First-principles data

Ba2AgO4 (space group I4/mmm), (001) surface, 6.4 Å film / optB86b-vdW (remark: doubtful: it includes the strain energy of another functional's geometry) / surface energy 0.64 J/m^2
WReSSe3 (space group Pmn2_1, orthorhombic) / HSE06+D3(BJ) (remark: doubtful: it includes the strain energy of another functional's geometry) / ΔH_f -0.44 eV per atom
K2Mo3As3 (space group P-6m2, hexagonal), substitutional P impurity at the As site (site 1 of 2), substituted fraction x = 1/12 / r2SCAN+D3(BJ) / substitution energy -0.13 eV
Sc2HfP2 (space group P4/mbm), Cl substituting for P, 1 in 16 / hybrid DFT (HSE06) / near-Fermi-level density of states (DOS, window half-width ≈ 0.4 eV) 0.549 states/eV per atom